compound, system, functional, remark, result
"(2×2)-O/Ru(0001) (0.25 ML, hcp hollow)", "C atom (bonded to 2 H, C and Zn; C-C 1.53 Å, C-Zn 1.97 Å) of intact adsorbed ZnEt2, coverage = 0.57/nm2", r2SCAN ΔSCF on r2SCAN+rVV10 geometries, "not checked against measurements; at best metastable, as a reacted form is lower", "core-level C 1s binding-energy shift (relative to C bonded to 2 H, C and Zn in gaseous ZnEt2, after adding the adsorbate-free surface's work function) -1.21 eV; initial-state part of the C 1s shift (relative to C bonded to 2 H, C and Zn in gaseous ZnEt2, after adding the adsorbate-free surface's work function) 1.45 eV; final-state (screening) part of the C 1s shift (relative to C bonded to 2 H, C and Zn in gaseous ZnEt2, after adding the adsorbate-free surface's work function) -2.66 eV"
amorphous Ga-Zn-O with Ga:Zn = 1:5, "60 Zn atoms, quenched structure 7, no defects", DFT-r2SCAN, such values missed their lab check; a learned potential made the glass, mean absolute ⁶⁷Zn quadrupolar coupling constant C_Q over all sites 22.0 MHz; mean absolute ⁶⁷Zn quadrupolar coupling constant C_Q over the 53 sites coordinated by 4 O atoms 21.0 MHz; mean absolute ⁶⁷Zn quadrupolar coupling constant C_Q over the 5 sites coordinated by 5 O atoms 21.1 MHz